amorphous In-Ga oxide (In:Ga = 1:5), H atom (of a hydroxyl; nearest O at 0.989 and 1.76 Å; its O has Ga at 1.96 Å (which has 5 O), In at 2.13 Å (6 O)) at interstitial H (charge +1; as a hydroxyl; nearest metals Ga at 2.5 Å, Ga at 2.6 Å, In at 2.7 Å, Ga at 3.2 Å and Ga at 3.4 Å)
functional: LAK on r2SCAN geometries
remark: such values missed their lab check, which had only other elements; a learned potential made the glass; includes a lasting rearrangement of the glass
quadrupolar coupling C_Q(²H): 0.219 MHz
electric-field-gradient (EFG) asymmetry η: 0.12

monoclinic HfO2, N_O–Ba_Hf center, charge +2, spin 1/2, on the O site with 3 Hf at a mean 2.08 Å, about C1 symmetry, nucleus: O with 1 N at 1.34 Å, 2 Hf at 2.11 to 2.53 Å and 1 Ba at 2.46 Å, 1.34 Å from the atom with the most spin
functional: r2SCAN on HSE06 geometries
remark: in a test radical the isotropic part was over 25% off the all-electron value
¹⁷O isotropic hyperfine coupling constant: -22.7 MHz
A_dip(¹⁷O) (A∥ = A_iso + 2A_dip): -26.1 MHz

Ir(cyclo[CCHCHCHCH])(cod)* dissociation on Ir(100) (yielding Ir(cod)* + cyclo[CCHCHCHCH]*), cod: 1,5-cyclooctadiene
functional: r2SCAN+rVV10//rev-vdW-DF2
remark: this method puts whole depositions too far uphill; an adsorbate's ring lies on the surface, and has nearly left its metal
reaction energy for separately adsorbed reactants and products: 0.32 eV

reaction AlCl3* → AlCl2* + Cl* on Al-terminated Al3Ti(110) precovered with 8.6 CH3 per nm², 1.4 nm² surface supercell
functional: harmonic transition-state theory on optB88-vdW//rev-vdW-DF2
remark: the same calculation in rev-vdW-DF2 missed its lab check on clean surfaces' barriers; the surface itself rearranges; the layer rearranges into a lower form than its reference; an adsorbed state may be short-lived; the layer has a lower arrangement that the search missed; the barrier may be far too high, as the path may not begin at the reactant's lowest pose; counts from the reactant's rearranged layer; the top may be too high, as its layer is in a higher form than the reactant's; the layer is metastable; only an estimate, as no saddle converged; may be too fast, as any rise to the separated fragments isn't counted
log10 of the forward rate constant in s⁻¹ at 200 °C: -13.4
log10 of the forward rate constant in s⁻¹ at 300 °C: -9.1
log10 of the forward rate constant in s⁻¹ at 400 °C: -6.0

isolated Ag adatom on Ti(0001) at an A step (square microfacet)
functional: transition-state theory on PBEsol
remark: the same calculation in r2SCAN+rVV10 missed its lab check on barriers; the prefactor is assumed, and may be tenfold off
interlayer mass-transport rate per path, exchange mechanism, downward, at 25 °C: 50000 s⁻¹
interlayer mass-transport rate per path, exchange mechanism, downward, at 100 °C: 1.6e+06 s⁻¹
interlayer mass-transport rate per path, exchange mechanism, downward, at 250 °C: 8.2e+07 s⁻¹
interlayer mass-transport rate per path, exchange mechanism, downward, at 400 °C: 7.3e+08 s⁻¹

gaseous Rh(OMe), name: methoxorhodium
functional: binary-encounter-Bethe (BEB) theory on G0W0 levels//ωB97X-D3(BJ)
remark: not checked against measurements
σ_ion (total, electron impact, 8 eV): 0.0146 Å²
σ_ion (total, electron impact, 10 eV): 0.751 Å²
σ_ion (total, electron impact, 12 eV): 1.90 Å²
σ_ion (total, electron impact, 15 eV): 3.59 Å²
σ_ion (total, electron impact, 20 eV): 6.33 Å²
σ_ion (total, electron impact, 30 eV): 9.80 Å²

tetragonal SrTiO3 (space group I4/mcm, no. 140), Tc_Ti, total magnetic moment 2 μB for q = +1 and 3 μB for q = 0
functional: DD-r2SCAN
remark: depends on the cell's size; may include a distortion of the host itself
ΔQ (+1/0): 1.67 amu^½ Å
maximum displacement of any atom between the q = +1 and q = 0 geometries: 0.09 Å

a-InZnO (In:Zn = 1:2), O atom (bonded to 1 In and 3 Zn; 3.65 Å from the defect) at an O vacancy (charge +2; the missing O was bonded to 2 In and 2 Zn; nearest metals Zn at 2.3 Å, Zn at 2.3 Å, In at 2.7 Å, In at 3.0 Å and Zn at 3.0 Å)
functional: HSE06 on r2SCAN geometries
remark: such values missed their lab check; a learned potential made the glass
¹⁷O quadrupolar coupling constant C_Q: -2.65 MHz

gaseous GeCl(NH2), name: amidochlorogermanium
functional: binary-encounter-Bethe (BEB) theory on G0W0 levels//ωB97X-D3(BJ)
remark: not checked against measurements
ionization rate constant K_iz for Maxwellian electrons at T_e = 2 eV: 3.2e-16 m³/s
ionization rate constant K_iz for Maxwellian electrons at T_e = 3 eV: 2.6e-15 m³/s
ionization rate constant K_iz for Maxwellian electrons at T_e = 5 eV: 1.6e-14 m³/s
ionization rate constant K_iz for Maxwellian electrons at T_e = 10 eV: 7.8e-14 m³/s

layered hexagonal phase of ZnO with gallium on 4.17% of the cation sites and a compensating cation-vacancy concentration of 2.08% of those sites, constrained to stay flat, cell and ions relaxed to zero stress, single Zn45Ga2O48 SQS cell
functional: r2SCAN+rVV10
lattice parameter a: 3.409 Å
lattice constant c: 4.435 Å

reaction IrCl(CO)3* → IrCl(CO)2* + CO* on Si-terminated IrSi(011) (axes b < a < c) precovered with 7.6 Si per nm², 1.57 nm² surface supercell
functional: r2SCAN+rVV10//rev-vdW-DF2
remark: the same calculation in rev-vdW-DF2 missed its lab check on clean surfaces' barriers; an adsorbed state may be short-lived; it may split as it lands; only an estimate, as no saddle converged
activation barrier relative to the adsorbed reactant: 0.76 eV

additional tin atom in the amorphous Ru80P20 matrix, relaxed from the largest voids, site-averaged
functional: DFT-r2SCAN
remark: a learned potential made the glass
Sn Bader charge in the transition state for the lowest-barrier migration hop: 0.66 e
Bader atomic volume of Sn at the saddle point of the lowest-barrier jump: 15.8 Å³
local moment on the Sn atom at the top of the lowest migration barrier: 0 Bohr magnetons
NN distance of Sn (saddle point, lowest-barrier hop): 2.55 Å

ordered Ga0.25Al0.75P (space group P-43m, no. 215), Hf_Ga, ordered alloy
functional: DFT-r2SCAN
number of unpaired electrons (q = +1): 0.0
number of unpaired electrons (q = 0): 1

4H-SiC (space group P63mc, no. 186), S_C–N_C center, 4H polytype, charge 0, spin 1/2, on the hexagonal site of C and the quasi-cubic site of C, about Cs symmetry, nucleus: Si with 3 C at 1.84 Å and 1 S at 2.33 Å, with the most spin
functional: PBEsol on HSE06 geometries
remark: probably depends on the cell's size; the isotropic part lacks core polarization
²⁹Si isotropic hyperfine coupling constant: -59.3 MHz
anisotropic HF interaction constant b for ²⁹Si (defined by A∥ = a + 2b): -21.1 MHz

amorphous In-Ga-Zn oxide (In:Ga:Zn = 2:3:1), Ga atom (bonded to 5 O; 3.77 Å from the defect) at interstitial H (charge -1; as H on metal; nearest metals Zn at 1.7 Å, Zn at 2.0 Å, In at 2.4 Å, In at 2.8 Å and Ga at 3.6 Å)
functional: HSE06 on r2SCAN geometries
remark: such values missed their lab check; a learned potential made the glass; usually not the lowest form at this charge; includes a lasting rearrangement of the glass
⁷¹Ga C_Q: -13.4 MHz

HfO2 in the polar orthorhombic Pca2_1 structure with N substituted on 3.12% and F on 3.12% of the anion sites, stress-free conditions, Hf32O60N2F2 computational cell, concerted polarization reversal of the whole cell via the tetragonal state
functional: r2SCAN+rVV10
remark: the tetragonal structure is distorted
volume per cation site at the transition state: 33.39 Å³
calculated bandgap (at the transition state): 4.9 eV

reaction MoH2Cp2* + H* → MoH2(Cp)* + CpH* on Si-terminated Mo5Si3(110)
functional: r2SCAN+rVV10//rev-vdW-DF2
remark: the same calculation in rev-vdW-DF2 missed its lab check; the path may rise further; only an estimate, as no saddle converged
activation barrier from reactants adsorbed at infinite separation: 1.55 eV

ordered Hf0.5Zr0.5O2 (space group Pc, no. 7), S_O, O site, CN = 2 Hf + 2 Zr, ⟨d⟩ = 2.19 Å, M = 1 μB (q = +5) and 0 μB (q = +4), metastable geometry for q = +4
functional: HSE06 + one-dimensional multiphonon theory
remark: it has rearranged away from the named sites; one charge is never the lowest (negative U); an unsure charge correction; one vibration describes it poorly; a lower structure may be missing; the host also self-traps holes; the repulsion is overstated; such values missed their lab check badly, and real capture can be far faster
σ_p(T = 300 K) for direct multiphonon capture of a hole at a defect of charge +4: 6.5e-22 cm²
σ_p(T = 150 K) for direct multiphonon capture of a hole at a defect of charge +4: 2e-24 cm²
σ_p(T = 450 K) for direct multiphonon capture of a hole at a defect of charge +4: 1.1e-20 cm²
direct multiphonon hole capture coefficient at 300 K for the defect in charge state +4: 4.8e-15 cm³/s
thermal activation energy of σ_p near 300 K, hole capture by the defect in charge state +4: 0.20 eV

bare InP(110), reaction Ti(NMe2)4 → Ti(NMe2)3* + NMe2* (dissociative adsorption), 1.47 nm² cell
functional: RPBE//r2SCAN+rVV10
remark: r2SCAN+rVV10 missed its lab check on barriers; a higher saddle may lie on the way; the saddle covers only a later part of the step; the saddle may be that of another motion
energy barrier measured from the adsorbed state: 0.25 eV
transition-state energy relative to the separated reactants: 1.16 eV
overall reaction barrier, maximum energy rise from any state to a subsequent state: 1.16 eV

gas-phase ligand exchange TaH3Cp2 + AlH3 → TaH4Cp + AlH2Cp
functional: PW6B95-D3(BJ)//ωB97X-D3(BJ)
remark: not checked against measurements
ΔH_r(T = 298 K): 185.9 kJ/mol

monoclinic ZrO2, Tc_Zr, M_tot = 2 μ_B at q = -3, M_tot = 1 μ_B at q = -4, metastable state at q = -3
functional: DFT-HSE06
remark: one charge is never the lowest (negative U)
trap level E_t − E_v (−3/−4): 4.85 eV
trap depth E_c − E_t (−3/−4): 0.44 eV

amorphous SiO2 with 4.1 × 10¹⁴ F atoms/cm², etch step (*O)2SiF2 + HF(g) + H2O(g) → (*O)SiF3 + *OH + H2O(g) (HF breaking the Si-O back bond, with H2O as the proton's relay; once the site has reacted with 1 HF), site: Si, initial bonds: F 1.56 Å, F 1.57 Å, O 1.60 Å, O 1.60 Å, bond broken: 1.60 Å, cell area: 1.45 nm²
functional: HSE06-D3(BJ)//r2SCAN+rVV10 with a ωB97M-V cluster correction
remark: r2SCAN+rVV10 missed its lab check on barriers; a barrierless path may exist; a higher saddle may lie on the way; one patch of a glass that a learned potential made; one site of one small amorphous model; the saddle covers only a later part of the step; the surface is metastable, as it has a lower form
activation energy E_a with respect to the adsorbed reactant state: 0.21 eV
transition-state energy relative to the separated reactants: -0.67 eV
overall reaction barrier, taken as the greatest climb from any state to a later one on the energy profile including desorption: 0.50 eV

gaseous ClO, name: chlorine monoxide
functional: binary-encounter-Bethe (BEB) theory on G0W0 levels//ωB97X-D3(BJ)
remark: not checked against measurements
ionization rate constant K_iz for Maxwellian electrons at T_e = 2 eV: 5.7e-17 m³/s
ionization rate constant K_iz for Maxwellian electrons at T_e = 3 eV: 5.8e-16 m³/s
ionization rate constant K_iz for Maxwellian electrons at T_e = 5 eV: 4.5e-15 m³/s
ionization rate constant K_iz for Maxwellian electrons at T_e = 10 eV: 2.7e-14 m³/s

zincite (ZnO), Zn_i–S_O center, energetically preferred configuration in each charge state
functional: DFT-HSE06
remark: not checked against measurements
E_f(strained) − E_f(unstrained) for q = +2 at E_F = E_VBM, hydrostatic ΔV/V_0 = -1.5%: 364 meV
E_f(strained) − E_f(unstrained) for q = +2 at E_F = E_VBM, hydrostatic ΔV/V_0 = +1.5%: -357 meV
E_form(ε_biax = -2%) − E_form(ε_biax = 0), (001) plane, q = +2, E_F = E_V: 564 meV
E_form(ε_biax = +2%) − E_form(ε_biax = 0), (001) plane, q = +2, E_F = E_V: -565 meV
ΔE_form (-1% strain, uniaxial stress ∥ [100], q = +2, E_F at VBM, most stable orientation): 110 meV
ΔE_form (+1% strain, uniaxial stress ∥ [100], q = +2, E_F at VBM, most stable orientation): -51 meV

diamond(111), with one H on each top C atom, after replacing 4.6 H per nm² by F, surface unit cell of 0.88 nm²
functional: r2SCAN+rVV10
avg. Bader partial charge, added F on 1 C: -0.67 e
mean F-C bond length for added F bonded to 1 C: 1.416 Å

β-Si3N4(0001) with 6.0 NH2 and 6.0 NH per nm², C atom (in C8H8O2Ru; bonded to H, 2 C and Ru; C-C 1.42 to 1.43 Å, C-Ru 2.16 Å; one of 2 alike) of the adsorbed product of the step Ru(chd)(CO)3 → Ru(chd)(CO)2* + CO (chd = 1,3-cyclohexadiene), coverage 0.67 per nm²
functional: r2SCAN ΔSCF on r2SCAN+rVV10 geometries
remark: not checked against measurements; the product may have lower forms
core-level C 1s binding-energy shift (relative to C bonded to H, 2 C and Ru in gaseous Ru(chd)(CO)3, C-C 1.43 to 1.51 Å, C-Ru 2.22 Å): -1.20 eV
initial-state part of the C 1s shift (relative to C bonded to H, 2 C and Ru in gaseous Ru(chd)(CO)3, C-C 1.43 to 1.51 Å, C-Ru 2.22 Å): -0.69 eV
final-state (screening) part of the C 1s shift (relative to C bonded to H, 2 C and Ru in gaseous Ru(chd)(CO)3, C-C 1.43 to 1.51 Å, C-Ru 2.22 Å): -0.51 eV

Mo3Si (space group Pm-3n, no. 223), Cr3Si structure, under uniaxial tensile stress along [110]
functional: DFT-r2SCAN
remark: past the first instability in r2SCAN
lowest vibrational frequency of a small supercell strained 20% in tension (rigid translations removed, imaginary shown as negative): -1.54 THz

2H-phase WSe2 (P63/mmc) with 4.17% Mo-for-W substitution (dopant concentration 6.7×10²⁰ cm⁻³), neutral dopants periodically arranged in the layered bulk, cell fixed to the undoped r2SCAN+rVV10 one, spin-orbit interaction omitted
functional: r2SCAN on r2SCAN+rVV10 geometries
remark: not checked against measurements
calculated E_C − E_V of the undoped host: 1.136 eV
calculated lowest unoccupied minus highest occupied band energy in the doped supercell over the k-point set: 1.125 eV

wurtzite AlN (space group P63mc, no. 186), Zr_Al, charge 0, spin 1/2, about Cs symmetry, nucleus: Al with 4 N at 1.87 to 1.92 Å, 2.95 Å from the atom with the most spin, mean of 2 alike
functional: DFT-HSE06
remark: the isotropic part lacks core polarization
smallest-magnitude principal component of A(²⁷Al): 4.02 MHz
²⁷Al principal hyperfine constant A_ii (middle in magnitude): 5.49 MHz
largest-magnitude principal component of A(²⁷Al): 6.03 MHz

HfS2 (P-3m1) with 1.04% Br substitution for S (3.1×10²⁰ cm⁻³), neutral dopants periodically arranged in the layered bulk, cell fixed to the undoped r2SCAN+rVV10 one, spin-orbit interaction omitted
functional: TASK on r2SCAN+rVV10 geometries
remark: not checked against measurements
no. of mobile electrons per dopant atom: 1

regular Si-N bond near the nitridated SiO2/4H-SiC interface on either polar face of 4H-SiC, 0.3 Å into the amorphous SiO2 from interface 1, the Si face, (0001), of 4H-SiC against nitrided SiO2, total charge 0, reaction: Si-N + NH3 → Si-NH2 + H-N
functional: HISS + transition-state theory with a kT/h prefactor
remark: one path at one site in one model; more than one step, with one saddle converged; not checked against measurements
common logarithm of the forward rate coefficient in s⁻¹, with zero-point correction, at 125 °C: -29.2
common logarithm of the forward rate coefficient in s⁻¹, with zero-point correction, at 400 °C: -11.8
log10 of the ZPE-corrected reverse rate constant in s⁻¹ at 125 °C: 1.3
log10 of the ZPE-corrected reverse rate constant in s⁻¹ at 400 °C: 6.3

a-InGaO (In:Ga = 1:2), O atom (bonded to 2 In and 1 Ga; to 2 In and 2 Ga without the defect; 3.98 Å from the defect) at interstitial H (charge -1; as a hydroxyl; nearest metals Ga at 2.4 Å, Ga at 2.5 Å, Ga at 2.6 Å, Ga at 2.6 Å and In at 2.8 Å)
functional: LAK on r2SCAN geometries
remark: such values missed their lab check; a learned potential made the glass; metals trap two of the electrons, and in HSE06 such forms are almost never as stable as charge +1; includes a lasting rearrangement of the glass; the sign means little, as η is near 1
¹⁷O quadrupolar coupling constant C_Q: -3.48 MHz